monoclinic ordered Ge₀.₂₅Si₀.₇₅ (Pm)
functional: Tersoff (force field)
V/N: 20.6 Å³ per atom